Calculated properties

O₁₆SnTi₃Zr₄ (No. 25) | DFT (r2SCAN) (remark: doubtful: the cell and its end members may not have kept one structure) | ΔE_mix vs. Pmma ZrTiO₄ and Pmma ZrSnO₄: 2.856 meV atom⁻¹